La6PaO12 (lanthanum protactinium oxide) (R-3) by r2SCAN => protactinium 5f occupation number per atom 1.5, normalized first moment of the occupied Pa 5f projected density of states about EF -1.26 eV, oxygen 2p occupation number per atom 4.7, normalized first moment of the occupied O 2p projected density of states about EF -1.37 eV
NaAgSnSe3 (sodium silver tin selenide) (P2_1/m) by r2SCAN+rVV10 => silver 4d occupation number per atom 9.8, occupied Ag 4d band centre relative to the VBM -3.67 eV, tin 5s occupation number per atom 1.3, occupied Sn 5s band centre relative to the VBM -7.98 eV, tin 5p occupation number per atom 2.0, selenium 4p occupation number per atom 4.7
Ra4Ce3O10 (radium cerium oxide) (I4/mmm) by r2SCAN => cerium 5d occupation number per atom 1.6, occupied Ce 5d band centre relative to the VBM -2.33 eV, cerium 4f occupation number per atom 0.9, occupied Ce 4f band centre relative to the VBM -0.97 eV, oxygen 2p occupation number per atom 4.9, occupied O 2p band centre relative to the VBM -1.40 eV
Ti3TaSn2C2 (titanium tantalum tin carbide) (P3m1) by r2SCAN => tin 5p occupation number per atom 2.8, normalized first moment of the occupied Sn 5p projected density of states about EF -3.85 eV, carbon 2p occupation number per atom 3.3, normalized first moment of the occupied C 2p projected density of states about EF -4.14 eV